Computed values

Mg_In near the a-HfO2/a-In3GaZn2O8 interface, site in the amorphous In3GaZn2O8 film, 1.1 Å off interface 2, CN = 6 (O)
functional: TASK
remark: one site in one model; the glass itself may hold the carrier; involves a charge at which the stack's own anions bond to each other; not converged with the cell's size; the same calculation in HSE06 missed its lab check
+1/-1 CTL referenced to the VBM of amorphous In3GaZn2O8: 0.17 eV

defect complex of C_O and H near the interface of amorphous Al2O3 on amorphous In3GaZn2O8, 0.3 Å into the a-Al2O3 from interface 1
functional: TASK
remark: one site in one model; one charge is only metastable; the passivant doesn't stay bonded at the defect; includes a wider rearrangement of the stack; an unsure charge correction; the same calculation in HSE06 missed its lab check
+5/+4 CTL referenced to the VBM of amorphous In3GaZn2O8: 3.19 eV